{"formula": "TeSe₃O", "sg": "P1, #1", "case": "+4.5% uniaxial strain along [010], other dimensions held", "xc": "HSE06", "computed bandgap [eV]": 1.82}
{"formula": "CoCuIn", "sg": "I4mm, #107", "xc": "HISS", "computed bandgap [eV]": 0.00}